wurtzite gallium(III) arsenide (P6$_{3}$mc, No. 186); GFN1-xTB (tight binding); bulk modulus 56 GPa; vs experiment: GaAs (F-43m): bulk modulus 78 GPa (single crystal, undoped, ultrasound)
wurtzite AlN (P63mc); DFT (r2SCAN); bulk modulus 212 GPa; vs experiment: bulk modulus 210 GPa (wurtzite, 300 K)
Ir$_{2}$ZnC$_{2}$ (I4/mmm, No. 139); SevenNet-l3i5 (machine-learned potential) (remark: doubtful: it relaxed to a cell whose proportions differ from the given one's by over 8%); bulk modulus 193 GPa
magnesium plumbide (Fm$\bar{3}$m, No. 225); DFT (r2SCAN); bulk modulus 41 GPa; vs experiment: bulk modulus 38.6 GPa
AlGaAs$_{2}$ (P4/mmm, No. 123); PBE+D3; bulk modulus 80 GPa
Ta$_{5}$Al$_{2}$C$_{3}$ (R$\bar{3}$m, No. 166); PET-OMat-S (machine-learned potential); bulk modulus 205 GPa
In2Ga2Sb3As (Pmm2); PET-MAD-S 1.6 (machine-learned potential); bulk modulus 48 GPa
gallium(III) phosphide (P6$_{3}$/mmc, No. 194); optB88-vdW; bulk modulus 42 GPa; vs experiment: GaP (F-43m): bulk modulus 88.3 GPa
ScInN$_{2}$ (P4/mmm, No. 123); DFT (r2SCAN); bulk modulus 198 GPa
Sc$_{3}$In$_{2}$AlN$_{6}$ (P3m1, No. 156); PET-OMAD-S (machine-learned potential); bulk modulus 191 GPa
Ti4CP2 (P-62m); SevenNet-l3i5 (machine-learned potential); bulk modulus 153 GPa
CoPt$_{3}$Si$_{8}$ (Cmmm, No. 65); MACE-MPA-0 (machine-learned potential); bulk modulus 151 GPa
SnSi$_{5}$ (P3m1, No. 156); GFN1-xTB (tight binding); bulk modulus 76 GPa
nickel monoxide (R$\bar{3}$m, No. 166); MACE-MPA-0 (machine-learned potential); bulk modulus 199 GPa; vs experiment: bulk modulus 170.99 GPa (trigonal, single crystal, 296 K, isothermal, Hill average, ultrasonic pulse)
Ni$_{2}$PI (Pmn2$_{1}$, No. 31); SevenNet-l3i5 (machine-learned potential); bulk modulus 73 GPa
GeSi$_{3}$ (P$\bar{4}$m2, No. 115); DFT (PBE); bulk modulus 82 GPa
Al$_{4}$P$_{3}$As (I$\bar{4}$2m, No. 121); DFT (LDA); bulk modulus 85 GPa
In$_{2}$PAs (P$\bar{4}$m2, No. 115); GFN1-xTB (tight binding); bulk modulus 60 GPa
MoFeGe (P$\bar{6}$2m, No. 189); PET-OMat-S (machine-learned potential) (remark: not the ground state); bulk modulus 163 GPa
In2YAlN4 (P3m1); DFT (PBE); bulk modulus 127 GPa
K$_{2}$LiSb (Cmcm, No. 63); PET-OMAD-S (machine-learned potential); bulk modulus 15 GPa
ScTiN$_{2}$ (P4/mmm, No. 123); DFT (LDA); bulk modulus 270 GPa
Si$_{3}$Ge$_{3}$N$_{8}$ (R3, No. 146); PET-MAD-S 1.6 (machine-learned potential); bulk modulus 244 GPa
Sn$_{3}$Sb$_{4}$ (P6$_{3}$/m, No. 176); DFT (PBEsol); bulk modulus 49 GPa
zinc blende SiGe; optB88-vdW; bulk modulus 71 GPa
InGaPBi (R3m, No. 160); DFT (PBE); bulk modulus 45 GPa
MgAgCu (Imma); EAM (force field); bulk modulus 82 GPa
cubic K3Bi (Fm-3m); DFT (LDA); bulk modulus 16 GPa
EuPd$_{2}$Ge$_{2}$ (P4/nmm, No. 129); PET-OMat-S (machine-learned potential); bulk modulus 90 GPa
MgAl$_{3}$B$_{8}$ (Pmmm, No. 47); DFT (r2SCAN); bulk modulus 190 GPa
ZrTi$_{3}$Si$_{4}$ (Pm, No. 6); PET-OMAD-S (machine-learned potential); bulk modulus 143 GPa
Au2NiIn (Pmmm); PET-OMat-S (machine-learned potential); bulk modulus 126 GPa